| compound | system | functional | remark | result |
|---|---|---|---|---|
| HF/hydroxylated m-ZrO₂(1̄11), θ(HF) = 1.5 nm⁻², bridging OH before adsorption 4.5 nm⁻² | 1.33 nm² cell | r²SCAN+rVV10 | a rebuilt layer, which a real surface needn't reach | initial mean Bader charge of surface Zr later bonded to 1 added F 2.67 e; mean Bader charge of surface Zr bonded to 1 added F, after modification 2.70 e; dbb(Zr–O), mean over intact back bonds, before modification, surface Zr bonded to 1 added F 2.177 angstrom; average backbond length to O after the modification for surface Zr bound to 1 of the added F (intact backbonds only) 2.177 angstrom |
| hydroxylated bixbyite Y₂O₃ (111) surface, bridging OH density 3.1 nm⁻², following replacement of 1.0 OH nm⁻² by Cl | 1.94 nm² cell | r²SCAN+rVV10 | - | initial mean Bader charge of surface Y later bonded to 1 added Cl 2.23 e; mean Bader charge of surface Y bonded to 1 added Cl, after modification 2.21 e; dbb(Y–O), mean over intact back bonds, before modification, surface Y bonded to 1 added Cl 2.276 angstrom; average backbond length to O after the modification for surface Y bound to 1 of the added Cl (intact backbonds only) 2.266 angstrom |
| Cl/AlN(101̄0) with 2.2 Cl atoms nm⁻² adsorbed on the originally clean surface | 0.93 nm² cell | r²SCAN+rVV10 | - | initial mean Bader charge of surface N later bonded to 1 added Cl -2.42 e; mean Bader charge of surface N bonded to 1 added Cl, after modification -1.60 e; dbb(N–Al), mean over intact back bonds, before modification, surface N bonded to 1 added Cl 1.804 angstrom; average backbond length to Al after the modification for surface N bound to 1 of the added Cl (intact backbonds only) 1.937 angstrom |
| α-cristobalite SiO₂(101) surface carrying 4.9 fluorine atoms per nm² on which 3.7 oxygen atoms per nm² have then been exchanged for 2 F apiece | 1.63 nm² cell | r²SCAN+rVV10 | - | initial mean Bader charge of surface Si later bonded to 1 added F 3.37 e; mean Bader charge of surface Si bonded to 1 added F, after modification 3.38 e; dbb(Si–O), mean over intact back bonds, before modification, surface Si bonded to 1 added F 1.613 angstrom; average backbond length to O after the modification for surface Si bound to 1 of the added F (intact backbonds only) 1.605 angstrom |